MgZnAl4O8 in F-43m / DFT-LDA / conduction-band effective mass 0.35 m₀